DFT results

Crystal; Space group; System; Method; Result
tetragonal SrRhSn; P4/nmm, no. 129; neutral B interstitial (B(i)), calculated in a cell of 24 atoms; HSE; electronic density of states near the Fermi level (within about 0.4 eV) 0.602 states/eV per atom
Sc2ZrN3; -; (001) surface slab, film thickness ~10 Å, {110}-oriented with respect to the parent cubic axes, In in place of the outermost Sc; r²SCAN; electron work function 4.6 eV